Calculations on a surface Si atom (bonded to 3 Ti, and to O of the adsorbate; 0.1 Å above the adsorbate-free surface's top heavy atom) beside reacted SO2 (split into 2 × O (on Si and Ti) and S (on Si and Ti)) on TiSi2(001) (Strukturbericht C54, clean surface) (coverage 0.64 per nm²) with r²SCAN+rVV10 (remark: the thin slab distorts; the surface is metastable, as it has a lower form; other products may be lower) yield a shortest Si–Ti bond length of 2.64 Å, a maximum bond distance r_max(Si–Ti) of 3.01 Å and a Si–O bond length to the adsorbate of 1.69 Å.